Calculated properties

Formula, Space group, Case, Functional, Remark, "Change in defect formation energy at -2% biaxial strain in the (001) plane, most favorable orientation, charge state 0 [meV]"
diamond cubic silicon, Fd-3m, "complex of substitutional selenium and interstitial nickel, ground-state structure at each charge state q", hybrid DFT (HSE06), it may have changed its form, -90
zinc-blende GaAs, F-43m, "B on Ga's site next to Ga on As's site, in its lowest form at each charge", hybrid DFT (HSE06), the spin is unsure; it may have changed its form, -326